DFT results

At the r²SCAN level, Au2Pd2SnSb (I4mm) shows a formation energy of -0.2 eV atom⁻¹.